formula	space group	system	theory	remark	substitutional energy [eV]
Nb4O5	P42/nmc	Fe substituting for Nb, 1 in 16	DFT-PBEsol	doubtful	2.8
NaCl-type indium monotelluride	-	Ru on the In site, substituted fraction x = 1/16	AM05	doubtful: it includes the strain energy of another functional's geometry	1.1